Calculated properties

Formula	Symmetry	System	Theory	Remark	Result
Ge3N4	P63/m	β-Si3N4-type structure, in tension along [2-1-10], other stresses relaxed	DFT (r2SCAN)	-	lowest phonon frequency at 17.5% tensile strain (small-supercell wavevectors, translational modes excluded, negative if imaginary) 2.84 THz
monoclinic HfO2(001) on amorphous SiO2	-	Hf atom (bonded to 5 O at 1.96 to 2.17 Å; 6.1 Å from the defect's centre; 1.2 Å into the monoclinic HfO2 from the interface) at an O vacancy with added 2 H (charge +4; 0.5 Å into the amorphous SiO2 from the interface) in a stack	hybrid DFT (HSE06)	one small model of the interface; atoms move off their sites; the passivant doesn't stay bonded at the defect	q_IAO(Hf) in the ground state 1.60 e
CoSi2(111) (bare, Si-Co-Si termination)	-	surface Co atom (bonded to 7 Si, and to Cl of the adsorbate; 0.5 Å below the adsorbate-free surface's top heavy atom; one of 2 alike) beside reacted SnCl4 (split into Cl2Sn (on Co and Si) and 2 × Cl (on Co and Si)), surface concentration Γ = 0.91 nm⁻²	RPBE ΔSCF on r²SCAN+rVV10 geometries	its lab check passed, but had no case like this; its calibration, in a metal, may not carry over; other products may be lower	E_B(Co 2p3/2) (E_F = 0, calibrated to one experimental line) 778.38 eV
CaTiO3 (perovskite, 8 f.u.) with 1 Zn-for-Ti and 2 Ta-for-Ti substitutions	-	lowest-energy config. found, stress = 0, SG P1, pseudocubic a ≤ b ≤ c	r²SCAN+rVV10	not checked against measurements; the cell is polar, so this may be a frozen ferroelectric's response; includes local shifts around the defects	polarization estimated from nominal ionic charges 4.6 μC cm⁻²